## the gas-phase dissociative ionization e⁻ + InCl(OH)2 → InCl(OH) + OH⁺ + 2 e⁻
ωB97M-V//ωB97X-D3(BJ) results
remark: not checked against measurements
reaction threshold energy from thermochemistry at 0 K: 16.48 eV

## SiF$_{3}$I* → SiF$_{3}$* + I* on Ni/Si-terminated NiSi(111)
optB88-vdW//rev-vdW-DF2 results
remark: the same calculation in rev-vdW-DF2 missed its lab check
activation energy from the adsorbed reactant: 0.33 eV
transition-state energy referenced to the vapor-phase reactant: -0.14 eV

## cleavage of the ZrHF–F bond in gas-phase ZrHF$_{2}$
ωB97M-V//ωB97X-D3(BJ) results
remark: not checked against measurements
bond dissociation energy (BDE) at 0 K: 6.94 eV

## Rh(CH$_{2}$CHCH$_{2}$)(CO)$_{2}$(ads) on Rh(211)
rev-vdW-DF2 results
remark: this method missed its lab check
adsorption energy (negative values indicate binding): -4.30 eV
formation energy relative to Rh(s), CH$_{4}$(g), H$_{2}$O(g) and H$_{2}$(g): 3.38 eV